Calculated properties

According to r2SCAN+rVV10, octafluorocyclobutane adsorbed on Si(111), with one H on each top Si atom (coverage 0.87 per nm², intact) has a closest-contact distance between adsorbate F and surface H atoms not bonded to each other of 2.68 Å.
At the r2SCAN+rVV10 level, CHF<sub>3</sub> on beta-Si<sub>3</sub>N<sub>4</sub> (0001) having 6.0 OH/nm² plus 6.0 NH/nm² (molecularly adsorbed at 0.67 per nm²) (remark: the surface is metastable, as it has a lower form) shows a closest-contact distance between adsorbate F and surface H atoms not bonded to each other of 2.34 Å, a largest Δd(C-F) on adsorption of 0.014 Å and a largest Δd(C-H) on adsorption of -0.003 Å.
According to r2SCAN+rVV10, SF<sub>6</sub> adsorbed on OH-terminated 4H-SiC(0001), with one OH on each top Si atom (molecularly adsorbed at 1.02 per nm²) (remark: an idealized termination) has a closest-contact distance between adsorbate F and surface H atoms not bonded to each other of 2.34 Å and a largest Δd(S-F) on adsorption of -0.001 Å.
According to r2SCAN+rVV10, CF<sub>4</sub> on trimethylsilylated α-cristobalite SiO<sub>2</sub>(101) (2.4 OSiMe3 and 2.4 OH per nm²) (molecularly adsorbed at 0.61 per nm²) (remark: one of several forms of this termination) has a closest-contact distance between adsorbate F and surface H atoms not bonded to each other of 2.35 Å and a largest Δd(C-F) on adsorption of -0.006 Å.
According to r2SCAN+rVV10, CF<sub>4</sub> on the hydroxylated (0001) face of alpha-phase Al<sub>2</sub>O<sub>3</sub> bearing 15.3 bridging OH nm⁻² (molecularly adsorbed at 0.73 per nm²) has a closest-contact distance between adsorbate F and surface H atoms not bonded to each other of 2.41 Å and a largest Δd(C-F) on adsorption of -0.003 Å.
At the r2SCAN+rVV10 level, hexafluoroacetylacetone (enol) adsorbed on AlN(0001), with NH2 on three in four of the top Al atoms and NH3 on the rest (molecularly adsorbed at 1.00 per nm²) (remark: the slab has an unscreened polarization field; at best metastable, as a reacted form is lower in r2SCAN+rVV10) shows a closest-contact distance between adsorbate F and surface H atoms not bonded to each other of 2.35 Å.